Calculated properties

| crystal | symmetry | case | theory | remark | result |
|---|---|---|---|---|---|
| bare monoclinic HfO2 (-111) slab | - | band of the symmetric C-H stretch of CH3 bonded to N (the higher in wavenumber of 2 such; 2 modes per cell) at the reacting site after the step SiMe2(NMe2)2 → SiMe2(NMe2)* + NMe2*, supercell cross-section 1.3 nm² | rev-vdW-DF2 | not checked against measurements; the product may have lower forms | infrared intensity (per cell, field normal to the surface) 37 km/mol |
| amorphous Ga-Zn-O with Ga:Zn = 2:1 | - | Zn atom (bonded to 4 O at 1.91 to 2.03 Å) (the lower in coupling of 2 such), no defects, quench #4 | r²SCAN with semicore states | such values missed their lab check; a learned potential made the glass; the sign means little, as η is near 1 | quadrupole coupling C_Q of ⁶⁷Zn -16.1 MHz |
| trinickel silicide | Pm-3m | vanadium diffusing by the vacancy mechanism, substitutional on the Ni site, paired with V_Ni | PBEsol on r²SCAN geometries | not checked against measurements; an upper bound; activation energies built on it missed their lab check | migration barrier (in all three dimensions) 1.01 eV; top of the highest hop in which the guest moves (above the lowest guest-vacancy pair) 0.55 eV |
| the aqueous cleavage of the Si-N bond of SiF3-NHCH3 (a cluster model of SiCN) by OH⁻ | - | 3 further explicit waters, etchant at 1 mol/L, a second alternative to the lowest path found, associative path | DLPNO-CCSD(T)/CBS//B3LYP-D4 plus ωB97M-V/SMD solvation | this method missed its lab check; ωB97M-V's Si-N barriers are far below those from measured etch rates | Gibbs energy barrier at 25 °C (largest rise from the reactants or any minimum reached first) 44.3 kJ/mol |
| Ge-substituted ZnO in the rocksalt structure (cation-site occupancy: 2.08% Ge, 2.08% compensating vacancies) | - | fully relaxed, single Zn46GeO48 SQS | r2SCAN | the same calculation in r2SCAN+rVV10 missed its lab check | energy relative to the wurtzite phase 165.9 meV per formula unit |
| (101) surface of α-cristobalite SiO2 with a single-silanol density of 4.9 nm⁻² | - | etch step (*O)3SiCl + HCl(g) + H2O(g) → (*O)2SiCl2 + *OH + H2O(g) (HCl breaking the Si-O back bond, with H2O as the proton's relay), supercell cross-section 1.63 nm² | transition-state theory on HSE06-D3(BJ)//r²SCAN+rVV10 | r2SCAN+rVV10 missed its lab check on barriers; a higher saddle may lie on the way; a lower path may exist; a proton is already shared or passed in the adsorbed state | log10 of the rate constant of crossing the barrier in s⁻¹ (from the adsorbed state, 25 °C) -23.4; log10 of the rate constant of crossing the barrier in s⁻¹ (from the adsorbed state, 250 °C) -7.5; log10 of the rate constant of crossing the barrier in s⁻¹ (from the adsorbed state, 600 °C) 1.0 |
| amorphous In-Ga-O with In:Ga = 1:5 | - | O atom (bonded to 1 In and 2 Ga; 3.45 Å from the defect) at interstitial H (charge +1; as a hydroxyl; nearest metals Ga at 2.4 Å, Ga at 2.6 Å, Ga at 2.9 Å, Ga at 2.9 Å and In at 3.1 Å) | LAK on r²SCAN geometries | such values missed their lab check; a learned potential made the glass; includes a lasting rearrangement of the glass | quadrupole coupling C_Q of ¹⁷O 5.46 MHz |
| Ti(NMe2)4 adsorbed on bare Ta(110) | - | coverage 0.81 per nm², intact | vdW-DF2 | the same calculation in r2SCAN+rVV10 missed its lab check | adsorption energy (negative if bound) -1.55 eV |